DFT results

| compound | space group | system | method | electron affinity (EA) [eV] | expt. |
|---|---|---|---|---|---|
| K3VO4 | I-42m | (100) surface, 5.6 Å film | DFT-PBEsol | 0.86 | - |
| Sr2Ta2O7 | C2/m, #12 | (110)-oriented surface, 16.7 Å thick | vdW-DF3-opt1 | 2.27 | - |
| CaTlI3 | P21/m, #11 | two-dimensional structure, layer count 3 | SOGGA | 2.75 | - |
| CdSe | P42/mnm | (100) surface, 11.1 Å film | DFT (r2SCAN) | 4.39 | CdSe (P63mc): electron affinity = 4.95 eV (approximate value) |